DFT results

1. gas-phase dissociative ionization e⁻ + Zr(MeCp)2(OMe) → Zr(MeCp)(OMe)⁺ + MeCp + 2 e⁻: r2SCAN-D4//ωB97X-D3(BJ) (remark: not checked against measurements) thermochemical threshold energy at 0 K 9.88 eV
2. the gas-phase dissociative electron attachment e⁻ + WOF2 → WOF⁻ + F: PBE0-D3(BJ)//ωB97X-D3(BJ) (remark: not checked against measurements; a ground state's spin is unsure) thermochemical threshold energy at 0 K 4.28 eV
3. the gas-phase ion-pair formation e⁻ + ZnMe(CF3) → ZnMe⁺ + CF3⁻ + e⁻: PBE0-D3(BJ)//ωB97X-D3(BJ) (remark: not checked against measurements) thermochemical threshold energy at 0 K 8.83 eV
4. dissociative ionization of gaseous SOF4 into SOF3 + F⁺ + 2 e⁻ by electron impact: r2SCAN-D4//ωB97X-D3(BJ) (remark: not checked against measurements) thermochemical threshold energy at 0 K 21.06 eV
5. gas-phase electron-impact dissociative ionization ClO + e⁻ → O⁺ + Cl + 2e⁻: CCSD(T)//ωB97X-D3(BJ) (remark: not checked against measurements) thermochemical threshold energy at 0 K 16.11 eV
6. electron-induced dipolar dissociation of gaseous SiF3I into F⁻ and SiF2I⁺: PBE0-D3(BJ)//ωB97X-D3(BJ) (remark: not checked against measurements) thermochemical threshold energy at 0 K 11.46 eV
7. dissociative ionization of gaseous SbH2I into SbHI + H⁺ + 2 e⁻ by electron impact: B2GP-PLYP-D3(BJ)//ωB97X-D3(BJ) (remark: not checked against measurements) thermochemical threshold energy at 0 K 16.15 eV
8. gas-phase dissociative ionization e⁻ + GaH3(SMe2) → GaH2(SMe2)⁺ + H + 2 e⁻: CCSD(T)//ωB97X-D3(BJ) (remark: not checked against measurements) thermochemical threshold energy at 0 K 9.06 eV
9. the gas-phase dissociative ionization e⁻ + Zn(OiPr)2 → Zn(OiPr)⁺ + OiPr + 2 e⁻: ωB97M-V//ωB97X-D3(BJ) (remark: not checked against measurements) thermochemical threshold energy at 0 K 11.71 eV
10. gas-phase dissociative ionization e⁻ + Ni(CO)3(thf) → Ni(CO)2(thf)⁺ + CO + 2 e⁻, thf: tetrahydrofuran: B2GP-PLYP-D3(BJ)//ωB97X-D3(BJ) (remark: not checked against measurements; the double hybrid and the other functionals disagree) thermochemical threshold energy at 0 K 9.44 eV
11. gas-phase electron-impact reaction e + Cu(OAc) → Cu + OAc⁺ + 2e with rearrangement of the cation: CCSD(T)//ωB97X-D3(BJ) (remark: not checked against measurements) thermochemical threshold energy at 0 K 11.34 eV
12. gas-phase dissociative ionization e⁻ + SiCl2(NMe3) → SiCl2⁺ + NMe3 + 2 e⁻: CCSD(T)//ωB97X-D3(BJ) (remark: not checked against measurements) thermochemical threshold energy at 0 K 10.84 eV
13. gas-phase dissociative ionization e⁻ + BCl3(NHMe2) → BCl2(NHMe2)⁺ + Cl + 2 e⁻: B2GP-PLYP-D3(BJ)//ωB97X-D3(BJ) (remark: not checked against measurements) thermochemical threshold energy at 0 K 10.08 eV
14. electron-induced dipolar dissociation of gaseous SnH(SiH3) into H⁻ and Sn(SiH3)⁺: PBE0-D3(BJ)//ωB97X-D3(BJ) (remark: not checked against measurements) thermochemical threshold energy at 0 K 9.04 eV
15. process e⁻ + SiF2(NH3) → SiF2⁻ + NH3 (DEA, gas phase): CCSD(T)//ωB97X-D3(BJ) (remark: not checked against measurements) thermochemical threshold energy at 0 K 0.37 eV
16. electron-induced dipolar dissociation of gaseous TiF(NH2) into F⁻ and Ti(NH2)⁺: CCSD(T)//ωB97X-D3(BJ) (remark: not checked against measurements) thermochemical threshold energy at 0 K 9.58 eV
17. gas-phase ion-pair formation e⁻ + NbO(OMe)3 → Nb(OMe)3⁺ + O⁻ + e⁻: PBE0-D3(BJ)//ωB97X-D3(BJ) (remark: not checked against measurements) thermochemical threshold energy at 0 K 11.83 eV
18. the gas-phase dissociative electron attachment e⁻ + SnCl3Br → SnCl3 + Br⁻: r2SCAN-D4//ωB97X-D3(BJ) (remark: not checked against measurements) thermochemical threshold energy at 0 K -0.36 eV
19. the gas-phase ion-pair formation e⁻ + SiCl3(O2CH) → SiCl2(O2CH)⁺ + Cl⁻ + e⁻: r2SCAN-D4//ωB97X-D3(BJ) (remark: not checked against measurements) thermochemical threshold energy at 0 K 7.88 eV
20. gas-phase dissociative ionization e⁻ + FeCp(CO) → FeCp⁺ + CO + 2 e⁻: r2SCAN-D4//ωB97X-D3(BJ) (remark: not checked against measurements) thermochemical threshold energy at 0 K 8.97 eV
21. Cl atom elimination from WCl2Br3 upon gas-phase electron capture to leave the WClBr3⁻ anion: r2SCAN-D4//ωB97X-D3(BJ) (remark: not checked against measurements) thermochemical threshold energy at 0 K 0.77 eV
22. the gas-phase dissociative ionization e⁻ + PhCOOH → Ph⁺ + HOCO + 2 e⁻, parent molecule: benzoic acid: PBE0-D3(BJ)//ωB97X-D3(BJ) thermochemical threshold energy at 0 K 12.79 eV
23. the gas-phase dissociative electron attachment e⁻ + GeHEt → GeH + C2H5⁻: B2GP-PLYP-D3(BJ)//ωB97X-D3(BJ) (remark: not checked against measurements) thermochemical threshold energy at 0 K 2.85 eV
24. gas-phase electron-impact dissociative ionization e + In(SiH3)3 → In(SiH3)2⁺ + SiH3 + 2e: B2GP-PLYP-D3(BJ)//ωB97X-D3(BJ) (remark: not checked against measurements) thermochemical threshold energy at 0 K 8.53 eV